Within LDA (VWN), VZrS₂Se₂ in P3̄m1, no. 164 is found to have a largest atomic spin magnetic moment of 0.927 μ_B.

Sb₆TeSe₃ in Pm, no. 6 was studied in DFT-HSE06, where its calculated E_g equals 0.0 eV.

Within CAM-B3LYP, Sr₃MoO₆ in C2/m, no. 12 is found to have a calculated E_g (direct) of 6.965 eV and a median energy of optical excitations of 12.52 eV.

BaMn₂Sn₂ in I4/mmm, no. 139 was studied in PBEsol+SOC, where its electronic DOS in a window of about ±0.2 eV centered on the Fermi energy equals 0.407 states/eV per atom, its largest atomic spin magnetic moment equals 3.502 μ_B and its maximum magnitude of the site-projected orbital moment equals 0.029 μ_B.

melilite-type Ba₂CdGe₂O₇ (cell parameters taken from Ba₂CuGe₂O₇) was studied in DFT-HSE06, where its calculated E_g (direct) equals 4.888 eV.

Within DFT-r2SCAN, MoNb6Au in Amm2 is found to have a cell volume per atom of 18 A^3/atom.

Pb₃S₂Te in C2/m, no. 12 (atomic ordering with C2/m symmetry) was studied in PET-OMat-S (machine-learned potential), where its formation energy per atom equals -0.5 eV/atom.

MgMn2SSe2 in Imm2 was studied in DFT-HSE06 (remark: not the ground state), where its Debye temperature Θ_D from the average sound velocity equals 248.4 K.

CrMoN₂ in P3̄m1, no. 164 was studied in DFT (LDA), where its electronic DOS in a window of about ±0.2 eV centered on the Fermi energy equals 0.675 states/eV per atom and its average Fermi velocity equals 4.362 10⁵ m/s.

TiTaMoCo in F-43m was studied in MACE-MPA-0 (machine-learned potential), where its cell volume per atom equals 15 A^3/atom.

Within MACE-MPA-0 (machine-learned potential), MnWB in P4/mbm, no. 127 is found to have a formation energy per atom of -0.3 eV/atom.

Within DFT-PBEsol, NbNi₂CoAl₂ in Pmma, no. 51 is found to have an electronic DOS in a window of about ±0.4 eV centered on the Fermi energy of 0.662 states/eV per atom.

NaScS2 in R-3m (+3% uniaxial strain along [11-20], other dimensions held) was studied in GW (G0W0 from HSE06), where its calculated E_g (direct) equals 4.639 eV.

Within DFT-r2SCAN, WTi₃O₈ in Immm, no. 71 is found to have a cell length a of 5.948 angstrom, a cell parameter along the b axis of 6.537 angstrom, a c-axis lattice parameter of 6.630 angstrom, a ρ of 5.867 g/cm3, a nearest-neighbor distance averaged over all atoms of 1.967 angstrom and a d_min(W–first shell) of 1.969 angstrom.

Co₄Ga₃Sn in P4/mmm, no. 123 was studied in MS2, where its electronic DOS in a window of about ±0.2 eV centered on the Fermi energy equals 0.461 states/eV per atom.

Within GAM, La2AlSi2 in Immm is found to have a formation energy per atom of -0.4 eV/atom.

Sc₄CoCu₃ in P4/mmm, no. 123 (ε_biax = -1.2% in the (001) plane) was studied in MACE-MPA-0 (machine-learned potential), where its strain energy equals 2.253 meV/atom and its mean biaxial stress (tension positive) equals -1.804 GPa.

Within PET-OMat-S (machine-learned potential), AgAl₃As₂Se₂ in P4̄m2, no. 115 is found to have a formation energy per atom of -0.5 eV/atom.

Within DFT (LDA), MnTiF₆ in Fm3̄m, no. 225 is found to have a cell volume per atom of 15 A^3/atom.

Within MACE-MPA-0 (machine-learned potential), Cs₂NaScCl₆ in P4/mmm, no. 123 (ordered, space group P4/mmm, 67% unlike pairs) is found to have a configurational energy (Fm3̄m ordering taken as zero) of 41.56 meV/atom.

Cd₄ZnS₄Te in Imm2, no. 44 was studied in DFT-PBEsol, where its Debye temperature Θ_D from the average sound velocity equals 212.8 K.

Within DFT (LDA), ReMo₂PtTe₈ in P2/m, no. 10 is found to have an electronic DOS in a window of about ±0.4 eV centered on the Fermi energy of 0.845 states/eV per atom.

ScP in P6₃/mmc, no. 194 (initially wurtzite) was studied in DFT-r2SCAN, where its ρ equals 2.725 g/cm3, its nearest-neighbor distance averaged over all atoms equals 2.606 angstrom, its cell length a equals 4.513 angstrom, its c-axis lattice parameter equals 5.245 angstrom and its shortest interatomic distance involving Sc equals 2.606 angstrom. Measurements on ScP (Fm-3m) find a density of 3.28 g/cm³ (X-ray).

Within rev-vdW-DF2, FePdSe₄ in C2/m, no. 12 (spiral magnetic structure, 120° turn angle) is found to have a nearest-neighbor distance averaged over all atoms of 2.418 angstrom.

SnGeO₃ in Cmcm, no. 63 was studied in DFT-r2SCAN, where its electron effective mass equals 0.40 m_e.

V6CrGe in P3 was studied in PET-OMat-S (machine-learned potential), where its bulk modulus B_0 equals 185 GPa.

Within WC, D024 TiPt3 in P63/mmc (+3.38% shear strain between [0001] and [11-20]) is found to have a calculated E_g of 0.0 eV.

Within DFT-PBEsol, ErZrCo2 in Fm-3m (+3% biaxial strain in the (110) plane) is found to have a ρ of 9.365 g/cm3, a nearest-neighbor distance averaged over all atoms of 2.728 angstrom, a d_min(Co–first shell) of 2.719 angstrom, a distance from Co to its farthest first-shell neighbor of 2.860 angstrom and an out-of-plane strain ε_⊥ for the (110) orientation of -2.930 %.

Within DFT-r2SCAN, Zr5N4 in R-3m (at 10 GPa) is found to have a calculated E_g of 0.0 eV.

CClSb in I4mm, no. 107 (pressure: 1.5 GPa) was studied in rVV10, where its orientationally averaged effective hole mass (harmonic average) equals 0.827 m_e, its elastic stiffness coefficient c11 equals 13.85 GPa, its elastic stiffness coefficient c12 equals 18.91 GPa, its elastic stiffness coefficient c13 equals 6.14 GPa and its elastic stiffness coefficient c33 equals 50.31 GPa.

Within MS1, chalcopyrite CuGaTe₂ in I4̄2d, no. 122 (+1% strain applied along the [110] axis) is found to have a calculated E_g of 0.4 eV. As measured, CuGaTe2 (I-42d) has a band gap of 1.24 eV (300 K, p-type).

Within DFT-r2SCAN, Ba₂IrN₆ in Fm3̄m, no. 225 is found to have an electronic DOS in a window of about ±0.2 eV centered on the Fermi energy of 1.231 states/eV per atom.